Computed values

Formula & Space group & Case & Method & Result \\
\hline
MgPd₃Au₃(101̄1) surface & P6₃/m, no. 176 & slab thickness = 7.6 Å & PBEsol & density of states within about 0.2 eV of the Fermi energy 0.371 states/eV per atom \\
InNiGe & F4̄3m, no. 216 & - & HSE06 & density of states within about 0.2 eV of the Fermi energy 0.294 states/eV per atom; average band velocity magnitude at E_F 10.66 10⁵ m/s \\
Ni₂AgIn₂(0001) surface & P3̄m1, no. 164 & slab thickness = 10.4 Å & r2SCAN & density of states within about 0.2 eV of the Fermi energy 0.575 states/eV per atom \\
Hf4RhCu & P4/mmm & - & r2SCAN+SOC & density of states within about 0.2 eV of the Fermi energy 0.561 states/eV per atom \\
Pd₃S & Cmcm, no. 63 & - & PBEsol & density of states within about 0.2 eV of the Fermi energy 0.385 states/eV per atom \\
RhIn2 & - & (10-10) film, about 13 Å thick, with Mg for the outermost In & v2-sregTM & density of states within about 0.2 eV of the Fermi energy 0.464 states/eV per atom \\
Fe₄Pt₃Pd₂(100) surface & C2/m, no. 12 & slab thickness = 8.0 Å & HSE06 & density of states within about 0.2 eV of the Fermi energy 0.331 states/eV per atom; largest local magnetic moment (spin contribution) 3.568 μ_B \\
Ca2Ni3CuSi2 & P3m1 & - & PBEsol & density of states within about 0.2 eV of the Fermi energy 0.508 states/eV per atom; shear modulus (VRH average) 44.40 GPa; E_Hill 113.3 GPa; elastic stiffness c11 215.6 GPa; elastic stiffness c12 77.97 GPa; elastic stiffness c13 27.39 GPa \\